monoclinic O4Se2Ti3 (C2), under biaxial strain of -3% in the (001) plane by LDA => calculated smallest direct gap 1.340 eV